* SiH2I/Si-terminated Mo3Si(110) with an F precoverage of 14.8 nm⁻², lateral cell area: 1.35 nm²: optB88-vdW//rev-vdW-DF2 (remark: the same calculation in rev-vdW-DF2 missed its lab check on clean surfaces; the surface itself rearranges; the layer rearranges into a lower form than its reference; an adsorbed state may be short-lived; the layer has a lower arrangement that the search missed; may include a further rebuilding of the surface; the clean surface was searched harder than the layer) ΔE_ads relative to the clean surface (positive = weaker adsorption) 1.44 eV
* Ru(EtCp) adsorbed on Ru(10-15) precovered with 11.8 O per nm², 1.35 nm² cell: optB88-vdW//rev-vdW-DF2 (remark: the same calculation in rev-vdW-DF2 missed its lab check on clean surfaces; an adsorbate's ring lies on the surface, and has nearly left its metal; the search may have missed a lower arrangement of the layer; it binds differently on the clean surface) ΔE_ads relative to the clean surface (positive = weaker adsorption) 1.35 eV